compound & symmetry & system & functional & remark & result \\
\hline
CH3C(C)C(CH3)CO* dissociation to CH2C(C)C(CH3)CO* + H* at the (10-15) surface of ruthenium & - & - & rev-vdW-DF2 & - & C-H distance in the transition state (breaking bond) 1.44 Å; magnitude of the transition state's imaginary frequency (rigid slab) 847 cm-1; net Bader charge on the adsorbate in the transition state -1.27 e; zero-point correction to the forward barrier -0.13 eV \\
anatase TiO2 with 4 In for Ti and 2 O vacancies in 8 formula units & - & lowest arrangement found, stress-free, space group C2/m, the ideal anatase cell's axes a ≤ b & PBEsol on r²SCAN+rVV10 geometries & not checked against measurements; the anatase cell is partly reconstructed & mean Born effective charge of O along a -2.26 e; mean Born effective charge of O along b -2.40 e; mean Born effective charge of O along c -2.49 e \\
baddeleyite-type hafnium oxide & - & As_O defect, on the O site with 4 Hf neighbours at a mean 2.20 Å, net spin 0 μB at charge +3 and 1 μB at charge +2, in a metastable form at charge +2 & r2SCAN & it has rearranged away from the named sites; one charge is never the lowest (negative U); such energies were too low in their lab check & vertical photoionization energy (electron release from charge +2) 3.49 eV \\
α-cristobalite SiO2(101) with 4.9 single silanols per nm² & - & etch step (*O)2SiF2 + SF4(g) → (*O)SiF3 + *OSF3 (SF4 breaking the Si-O back bond; once the site has reacted with 1 HF), 1.63 nm² cell & RPBE//r²SCAN+rVV10 & r2SCAN+rVV10 missed its lab check on barriers & activation barrier (from the adsorbed state) 1.72 eV; transition-state energy (relative to the separated reactants) 1.81 eV; reverse barrier 0.36 eV; overall barrier (largest rise from any state to a later one) 1.81 eV \\
underdense amorphous InGaZnO4 of density 4.75 g/cm³ & - & Zn atom (neighbours O at 1.91, 1.97 and 1.99 Å; nearest metal In at 3.00 Å; 1.96 Å from the defect) at an O vacancy holding one H (charge 0; as H on metal; the missing O was bonded to 1 In, 1 Ga and 1 Zn; nearest metals In at 1.8 Å, Zn at 2.0 Å, Ga at 2.3 Å, In at 3.7 Å and Zn at 4.1 Å) & LAK on r²SCAN geometries & not checked against measurements; a learned potential made the glass; the isotropic part lacks core polarization; this form is never the stable one in HSE06 & isotropic ⁶⁷Zn hyperfine coupling 71.8 MHz; principal ⁶⁷Zn hyperfine value (smallest in size) 64.7 MHz; principal ⁶⁷Zn hyperfine value (middle in size) 66.9 MHz; principal ⁶⁷Zn hyperfine value (largest in size) 83.8 MHz \\
wurtzite GaN co-doped with Ca (8.33% of cation sites) and Si (8.33% of cation sites) & - & stress-free, one quasi-random Ga40Ca4Si4N48 cell, uniform polarization reversal through the layered hexagonal structure & PBEsol & the same calculation in r2SCAN+rVV10 missed its lab check; real films switch at far lower fields & intrinsic coercive field from the path's steepest slope (forward) 40.3 MV/cm; intrinsic coercive field from the path's steepest slope (backward) 42.0 MV/cm \\
ligand exchange reaction [SnCl3(H2O)3]⁺ + Cl⁻ → [SnCl4(H2O)2] + H2O in water & - & - & r²SCAN-D4/SMD//B3LYP-D4 with 12 explicit outer waters & the same calculation in ωB97M-V/SMD missed its lab check; the method's mean absolute error on like measurements is 1.9 log units & log10 of the binding constant at 25 °C -0.7 \\
bare Cu(111) & - & adsorbed product of the step SiMe3* → SiMe2* + Me* (earlier: SiMe3(NMe2) dissociates at its bond to NMe2), coverage 1.14 per nm² & r²SCAN on r²SCAN+rVV10 geometries & the product may have lower forms & work function with the adsorbate 3.75 eV \\
amorphous Ga-Zn oxide (Ga:Zn = 5:1) & - & O atom (bonded to 3 Ga at 1.84 to 1.94 Å) (the highest in coupling of 3 such), defect-free, quenched sample 1 & r2SCAN & such values missed their lab check; a learned potential made the glass & quadrupole coupling C_Q of ¹⁷O 6.72 MHz; field-gradient asymmetry η 0.22 \\
carbon (C) & Fd-3m & Tl_C at the (111) intrinsic stacking fault, charge -1, relative to its site in the bulk & r²SCAN (VASP) & not checked against measurements & site energy (0.3 Å from the fault's middle, in hexagonal stacking) -1.129 eV; site energy (1.8 Å from the fault's middle, in hexagonal stacking) -0.445 eV; site energy (2.3 Å from the fault's middle, in cubic stacking) -0.496 eV; site energy (3.9 Å from the fault's middle, in cubic stacking) 0.201 eV; site energy (10.1 Å from the fault's middle, in cubic stacking) 0.000 eV \\
β-Si3N4(0001) surface terminated with 6.0 OH nm⁻² and 6.0 NH nm⁻² & - & bis(tert-butylimido)bis(dimethylamido)molybdenum adsorbed, 1.50 nm² cell, gas at 10 Pa & transition-state theory on optB88-vdW//r²SCAN+rVV10 & not checked against measurements; the slab has a lower form & log10 of the equilibrium fractional coverage by the intact molecule, ignoring reactions (250 °C) -4.3 \\
single Zr atom on freestanding 1H-MoS2 monolayer with two adjacent S column vacancies (four S atoms missing) & - & - & r²SCAN+rVV10 & not checked against measurements; a trap on the path costs more to leave; assumes that the spin changes freely; leaving the opening costs more & barrier to pass through the sheet from where it lands 2.39 eV \\
AlN(10-10), with one F on each top Al and one H on each top N & - & Hf atom (bonded to 4 Cl, and to 2 F of the surface) of intact adsorbed HfCl4, coverage 1.08 per nm² & r²SCAN ΔSCF on r²SCAN+rVV10 geometries & not checked against measurements; less sure for a transition metal in a compound & core-level Hf 4f7/2 binding-energy shift (relative to Hf bonded to 4 Cl in gaseous HfCl4) -1.17 eV; initial-state part of the Hf 4f7/2 shift (relative to Hf bonded to 4 Cl in gaseous HfCl4) -0.23 eV; final-state (screening) part of the Hf 4f7/2 shift (relative to Hf bonded to 4 Cl in gaseous HfCl4) -0.94 eV \\
gas-phase dissociation Co(MeCp)(CO)2 → Co(MeCp)(CO) + CO & - & - & ωB97M-V//ωB97X-D3(BJ) & not checked against measurements; the double hybrid and the other functionals disagree & bond dissociation energy at 0 K 1.16 eV \\
reaction TiCpCl2* + AlH3Cl* → TiHCpCl2* + AlH2Cl* on Al-terminated γ-TiAl(110) & - & - & RPBE//rev-vdW-DF2 & this method puts whole depositions too far uphill; may include the slab's own magnetism; a bond is so stretched that an adsorbate may be little more than its pieces & reaction energy (each species adsorbed separately) 0.05 eV \\
monoclinic ZrO2 (P21/c) alloyed with Ce at 6.25% of the metal sites & - & clamped to the polar phase's (111) plane at -3% biaxial strain, in its own lowest orientation, one quasi-random Zr30Ce2O64 cell & r²SCAN+rVV10 & not checked against measurements & energy relative to the polar Pca21 film 23.7 meV per formula unit \\